DFT results

[r²SCAN+rVV10] monoclinic (P21/c) ZrO2 with Ca on 6.25% of the cation sites and compensating vacancies on 3.12% of the O sites, clamped to the polar phase's (001) plane at -2% biaxial strain, in its own lowest orientation, one quasi-random Zr30Ca2O62 cell (remark: not checked against measurements; the monoclinic phase is strongly distorted): direction-averaged clamped-strain static permittivity = 19.0, ε_⊥ at constant strain (long axis ∥ film normal, twofold axis in the film plane) = 16.5, average high-frequency dielectric constant ε_∞ = 4.75, minimum principal value of the static relative permittivity tensor at fixed strain = 16.4, second-largest principal static permittivity at constant strain = 19.5, highest principal static relative permittivity at constant strain = 21.1
[r²SCAN+rVV10 with PBEsol's Born charges and ε∞] gadolinium-doped TiO2 anatase (2 Gd in place of titanium and 1 vacant oxygen site in 12 formula units), energetically most favorable arrangement found, stress-free cell (P1), referred to ideal anatase axes with a ≤ b, mechanically clamped single-domain response at 0 K (remark: this method missed its lab check; the anatase cell is partly reconstructed): isotropic average of the static dielectric tensor = 29.5, total (electronic + ionic) dielectric constant along a = 25.8, total (electronic + ionic) dielectric constant along b = 31.8, static dielectric constant along c = 30.9
[r²SCAN] P42/nmc tetragonal Hf0.5Zr0.5O2, Gd on 12.5% of cation sites, compensating O vacancies on 3.12% of O sites, σ = 0, single SQS configuration, Hf14Zr14Gd4O62 (remark: the same calculation in r2SCAN+rVV10 missed its lab check; the tetragonal cell is distorted, and is tetragonal only on average; nearer to cubic than to tetragonal): direction-averaged clamped-strain static permittivity = 33.1, minimum principal value of the static relative permittivity tensor at fixed strain = 26.3, second-largest principal static permittivity at constant strain = 33.0, highest principal static relative permittivity at constant strain = 40.1
[HSE06] P21/c monoclinic phase of HfO2 with La dopants on 12.5% of cation sites and Nb co-dopants on 12.5%, σ = 0, single SQS configuration, Hf24La4Nb4O64: direction-averaged clamped-strain static permittivity = 21.6, minimum principal value of the static relative permittivity tensor at fixed strain = 17.0, second-largest principal static permittivity at constant strain = 21.7, highest principal static relative permittivity at constant strain = 26.2
[r²SCAN+rVV10 with PBEsol's Born charges and ε∞] perovskite phase of CaHfO3, epitaxial (001) film at +2% misfit strain, P21/m symmetry, a_pc ≤ b_pc, single-domain state at 0 K, strain held fixed (remark: not checked against measurements): isotropic average of the static dielectric tensor = 36.5, out-of-plane ε(0) = 21.8, total (electronic + ionic) dielectric constant along a = 32.2, total (electronic + ionic) dielectric constant along b = 55.6, static dielectric constant along c = 21.8
[r²SCAN+rVV10] P42/nmc tetragonal Hf0.5Zr0.5O2, Y on 12.5% of cation sites, compensating O vacancies on 3.12% of O sites, epitaxially strained to the (111) plane of the polar phase at 0% biaxial strain, in its own lowest-energy orientation, single Hf14Zr14Y4O62 SQS (remark: this method missed its lab check; the tetragonal cell is distorted, and is tetragonal only on average): direction-averaged clamped-strain static permittivity = 26.5, out-of-plane static dielectric constant (constant strain, fourfold axis ~55° from the surface normal) = 25.8, minimum principal value of the static relative permittivity tensor at fixed strain = 25.4, second-largest principal static permittivity at constant strain = 26.0, highest principal static relative permittivity at constant strain = 28.1
[LDA] monoclinic (P21/c) HfO2 with Si on 6.25% of the cation sites, clamped to the polar phase's (001) plane at 0% biaxial strain, in its own lowest orientation, one quasi-random Hf30Si2O64 cell (remark: not checked against measurements): direction-averaged clamped-strain static permittivity = 17.1, clamped static ε_⊥ with the long axis and the twofold axis in-plane = 20.0, average high-frequency dielectric constant ε_∞ = 4.90, minimum principal value of the static relative permittivity tensor at fixed strain = 14.6, second-largest principal static permittivity at constant strain = 16.5, highest principal static relative permittivity at constant strain = 20.1
[r²SCAN+rVV10] polar orthorhombic (Pca21) Hf0.5Zr0.5O2 with Zn on 3.12% of the cation sites and compensating vacancies on 1.56% of the O sites, (001) film at +2% biaxial strain, one quasi-random Zr16Hf15ZnO63 cell (remark: not checked against measurements): direction-averaged clamped-strain static permittivity = 25.2, ε_⊥ (static, normal to the film plane, fixed strain) = 26.4, average high-frequency dielectric constant ε_∞ = 4.84, static dielectric constant for E ∥ a (long axis), clamped cell = 21.0, b-axis static k value at fixed strain = 28.2, ε_c at fixed strain (static, polar axis) = 26.4
[PBEsol] o-HfO2 (Pca2₁, polar), (001) thin film under 0% biaxial strain (remark: not checked against measurements): direction-averaged clamped-strain static permittivity = 22.3, ε_⊥ (static, normal to the film plane, fixed strain) = 22.2, average high-frequency dielectric constant ε_∞ = 5.14, static dielectric constant for E ∥ a (long axis), clamped cell = 19.9, b-axis static k value at fixed strain = 24.7, ε_c at fixed strain (static, polar axis) = 22.2
[LDA] boron-doped TiO2 anatase (2 B in place of titanium and 1 vacant oxygen site in 8 formula units), energetically most favorable arrangement found, stress-free cell (P1), referred to ideal anatase axes with a ≤ b, mechanically clamped single-domain response at 0 K (remark: the same calculation in r2SCAN+rVV10 missed its lab check; the anatase cell is probably only metastable): isotropic average of the static dielectric tensor = 25.7, total (electronic + ionic) dielectric constant along a = 33.4, total (electronic + ionic) dielectric constant along b = 31.5, static dielectric constant along c = 12.1
[PBEsol] monoclinic P21/c Hf0.5Zr0.5O2 with 12.5% cation-site La doping and 3.12% of O sites vacant for charge compensation, epitaxially strained to the (001) plane of the polar phase at 0% biaxial strain, in its own lowest-energy orientation, single Hf14Zr14La4O62 SQS (remark: not checked against measurements): direction-averaged clamped-strain static permittivity = 20.3, ε_⊥ at constant strain (long axis ∥ film normal, twofold axis in the film plane) = 17.7, average high-frequency dielectric constant ε_∞ = 5.06, minimum principal value of the static relative permittivity tensor at fixed strain = 17.6, second-largest principal static permittivity at constant strain = 21.3, highest principal static relative permittivity at constant strain = 22.2
[r²SCAN+rVV10] polar o-Hf0.5Zr0.5O2 co-doped on the cation sublattice with Sc (6.25%) and W (3.12%), σ = 0, single SQS configuration, Zr15Hf14Sc2WO64: direction-averaged clamped-strain static permittivity = 23.6, static dielectric constant for E ∥ a (long axis), clamped cell = 20.5, b-axis static k value at fixed strain = 25.5, ε_c at fixed strain (static, polar axis) = 24.7
[r²SCAN+rVV10] tetragonal (P42/nmc) ZrO2 with Ce on 6.25% of the cation sites, clamped to the polar phase's (001) plane at +1% biaxial strain, in its own lowest orientation, one quasi-random Zr30Ce2O64 cell (remark: this method missed its lab check): direction-averaged clamped-strain static permittivity = 62.7, ε_⊥ at constant strain (4-fold axis in-plane) = 80.1, minimum principal value of the static relative permittivity tensor at fixed strain = 18.8, second-largest principal static permittivity at constant strain = 80.0, highest principal static relative permittivity at constant strain = 89.3
[HSE06] P21/c monoclinic phase of ZrO2 with Lu dopants on 6.25% of cation sites and Ta co-dopants on 6.25%, σ = 0, single SQS configuration, Zr28Lu2Ta2O64: direction-averaged clamped-strain static permittivity = 19.5, minimum principal value of the static relative permittivity tensor at fixed strain = 16.3, second-largest principal static permittivity at constant strain = 20.3, highest principal static relative permittivity at constant strain = 22.0
[r²SCAN+rVV10 with PBEsol's Born charges and ε∞] Ruddlesden-Popper phase Sr3Ti2O7 with 1 Hf substituted for Ti in a cell of 2 formula units, stress-free, space group C2, the ideal Ruddlesden-Popper cell's axes a ≤ b, single domain at 0 K and fixed strain (remark: this method missed its lab check; the cell is polar, so this may be a frozen ferroelectric's response): isotropic average of the static dielectric tensor = 118, total (electronic + ionic) dielectric constant along a = 164, total (electronic + ionic) dielectric constant along b = 165, static dielectric constant along c = 26.4
[r²SCAN+rVV10] P42/nmc tetragonal Hf0.5Zr0.5O2, Fe on 6.25% of cation sites, compensating O vacancies on 1.56% of O sites, σ = 0, single SQS configuration, Hf15Zr15Fe2O63 (remark: this method missed its lab check; the cell is held, and may deform if free; linear only in small fields; functionals disagree widely): direction-averaged clamped-strain static permittivity = 46.7, minimum principal value of the static relative permittivity tensor at fixed strain = 19.8, second-largest principal static permittivity at constant strain = 51.9, highest principal static relative permittivity at constant strain = 68.5
[r²SCAN] polar o-ZrO2 co-doped on the cation sublattice with Y (3.12%) and V (3.12%), σ = 0, single SQS configuration, Zr30YVO64: direction-averaged clamped-strain static permittivity = 28.2, static dielectric constant for E ∥ a (long axis), clamped cell = 22.9, b-axis static k value at fixed strain = 30.9, ε_c at fixed strain (static, polar axis) = 30.7
[HSE06] monoclinic (P21/c) HfO2 with N on 3.12% of the anion sites and F on 3.12% of the anion sites, Hf32O60N2F2 supercell, cell shape and volume relaxed to zero stress: direction-averaged clamped-strain static permittivity = 16.8, minimum principal value of the static relative permittivity tensor at fixed strain = 14.5, second-largest principal static permittivity at constant strain = 17.5, highest principal static relative permittivity at constant strain = 18.4
[LDA] polar orthorhombic Hf0.5Zr0.5O2 with Ti substituting for 18.8% of the cations, σ = 0, single SQS configuration, Hf13Zr13Ti6O64: direction-averaged clamped-strain static permittivity = 28.1, static dielectric constant for E ∥ a (long axis), clamped cell = 24.9, b-axis static k value at fixed strain = 31.5, ε_c at fixed strain (static, polar axis) = 27.9
[LDA] polar o-phase ZrO2 (Pca2_1) doped with Y on 6.25% of cation sites, with 1.56% of the O sites vacant for charge compensation and a further 3.12% vacant uncompensated, σ = 0, single SQS configuration, Zr30Y2O61 (remark: not checked against measurements): direction-averaged clamped-strain static permittivity = 25.4, average high-frequency dielectric constant ε_∞ = 5.96, static dielectric constant for E ∥ a (long axis), clamped cell = 21.9, b-axis static k value at fixed strain = 26.8, ε_c at fixed strain (static, polar axis) = 27.5
[PBEsol] polar orthorhombic (Pca21) HfO2 with Ce on 12.5% of the cation sites, with the dopants filling adjacent cation planes in turn, normal to the polar phase's a axis, stress-free, Hf28Ce4O64 cell: direction-averaged clamped-strain static permittivity = 25.0, static dielectric constant for E ∥ a (long axis), clamped cell = 21.9, b-axis static k value at fixed strain = 27.0, ε_c at fixed strain (static, polar axis) = 26.0
[r²SCAN+rVV10 with PBEsol's Born charges and ε∞] (Al, Sb) co-doped anatase TiO2 (4 Al_Ti + 4 Sb_Ti in 8 f.u.), space group P2/c, lowest-energy configuration sampled, fully relaxed at zero pressure, a ≤ b in the parent anatase frame, single domain, strain held fixed, 0 K (remark: this method missed its lab check): isotropic average of the static dielectric tensor = 8.85, total (electronic + ionic) dielectric constant along a = 9.15, total (electronic + ionic) dielectric constant along b = 9.15, static dielectric constant along c = 8.26
[PBEsol] polar orthorhombic (Pca21) ZrO2 with Fe on 12.5% of the cation sites and compensating vacancies on 3.12% of the O sites, stress-free, one quasi-random Zr28Fe4O62 cell: direction-averaged clamped-strain static permittivity = 30.1, static dielectric constant for E ∥ a (long axis), clamped cell = 23.5, b-axis static k value at fixed strain = 30.2, ε_c at fixed strain (static, polar axis) = 36.8
[r²SCAN+rVV10] monoclinic P21/c ZrO2 with 6.25% cation-site Ba doping and 3.12% of O sites vacant for charge compensation, epitaxially strained to the (111) plane of the polar phase at -2% biaxial strain, in its own lowest-energy orientation, single Zr30Ba2O62 SQS (remark: not checked against measurements): direction-averaged clamped-strain static permittivity = 21.5, static out-of-plane κ at fixed strain, long axis ≈55° and twofold axis ≈55° from the film normal, normal within its acute angle = 21.4, average high-frequency dielectric constant ε_∞ = 4.89, minimum principal value of the static relative permittivity tensor at fixed strain = 17.3, second-largest principal static permittivity at constant strain = 22.2, highest principal static relative permittivity at constant strain = 25.0
[r²SCAN+rVV10 with PBEsol's Born charges and ε∞] perovskite phase of SrTiO3, epitaxial (001) film at -3% misfit strain, I4cm symmetry, a_pc ≤ b_pc, single-domain state at 0 K, strain held fixed (remark: this method missed its lab check; the cell is polar, so this may be a frozen ferroelectric's response; omits the quantum motion that keeps real SrTiO3 non-polar): isotropic average of the static dielectric tensor = 59.4, out-of-plane ε(0) = 37.0, total (electronic + ionic) dielectric constant along a = 70.6, total (electronic + ionic) dielectric constant along b = 70.6, static dielectric constant along c = 37.0
[LDA] rutile TiO2 with 1 Ti replaced by Ba and 2 by Ta in a supercell of 8 formula units, lowest-energy ordering found, stress-free Cm structure, ideal rutile setting with a ≤ b, clamped single-domain response at 0 K (remark: the same calculation in r2SCAN+rVV10 missed its lab check; the rutile cell is probably only metastable; the rutile cell is partly reconstructed; undoped rutile TiO2 comes out much too soft): isotropic average of the static dielectric tensor = 25.1, total (electronic + ionic) dielectric constant along a = 23.4, total (electronic + ionic) dielectric constant along b = 23.4, static dielectric constant along c = 28.5
[r²SCAN] polar orthorhombic (Pca21) ZrO2, (111) film at 0% biaxial strain (remark: not checked against measurements): direction-averaged clamped-strain static permittivity = 25.8, ε_⊥ (static, normal to the film plane, fixed strain) = 25.9, average high-frequency dielectric constant ε_∞ = 5.04, static dielectric constant for E ∥ a (long axis), clamped cell = 21.9, b-axis static k value at fixed strain = 28.0, ε_c at fixed strain (static, polar axis) = 27.6
[PBEsol] TiO2 in the rutile structure with Mg on 1 of the Ti sites and 1 O site left vacant in 8 formula units, fully strained single-domain (101) epilayer on SnO2, lowest-energy configuration sampled, SG P1, axes as in ideal rutile, at 0 K and constant strain (remark: the same calculation in r2SCAN+rVV10 missed its lab check; for one orientation of the dopants; the cell is polar, so this may be a frozen ferroelectric's response; undoped rutile TiO2 comes out much too soft): isotropic average of the static dielectric tensor = 85.9, out-of-plane ε(0) = 102, total (electronic + ionic) dielectric constant along a = 55.0, total (electronic + ionic) dielectric constant along b = 41.9, static dielectric constant along c = 161
[PBEsol] Hf0.5Zr0.5O2 (polar orthorhombic Pca2₁) doped with Cr on 12.5% of the cation sublattice and charge-balanced by vacancies on 3.12% of O sites, σ = 0, single SQS configuration, Hf14Zr14Cr4O62: direction-averaged clamped-strain static permittivity = 24.2, static dielectric constant for E ∥ a (long axis), clamped cell = 20.8, b-axis static k value at fixed strain = 25.2, ε_c at fixed strain (static, polar axis) = 26.7
[r²SCAN+rVV10] polar orthorhombic (Pca21) HfO2 with La on 6.25% of the cation sites and F on 3.12% of the anion sites, σ = 0, single SQS configuration, Hf30La2O62F2: direction-averaged clamped-strain static permittivity = 21.7, static dielectric constant for E ∥ a (long axis), clamped cell = 19.0, b-axis static k value at fixed strain = 23.3, ε_c at fixed strain (static, polar axis) = 22.6
[LDA] O-deficient t-ZrO2 (P42/nmc) with 1.56% of O sites vacant and uncompensated, clamping: polar-phase (001) plane at +2% biaxial strain, orientation: lowest in energy for this phase, cell: Zr32O63 (remark: the same calculation in r2SCAN+rVV10 missed its lab check; the tetragonal cell is distorted, and is tetragonal only on average): direction-averaged clamped-strain static permittivity = 18.2, ε_⊥ at constant strain (4-fold axis in-plane) = 19.9, minimum principal value of the static relative permittivity tensor at fixed strain = 14.8, second-largest principal static permittivity at constant strain = 19.6, highest principal static relative permittivity at constant strain = 20.3
[PBEsol] polar orthorhombic HfO2 with both Sn substitution (6.25% of cation sites) and uncompensated O-site vacancies (1.56% of O sites), σ = 0, single SQS configuration, Hf30Sn2O63 (remark: not checked against measurements): direction-averaged clamped-strain static permittivity = 22.8, average high-frequency dielectric constant ε_∞ = 5.25, static dielectric constant for E ∥ a (long axis), clamped cell = 20.4, b-axis static k value at fixed strain = 24.6, ε_c at fixed strain (static, polar axis) = 23.6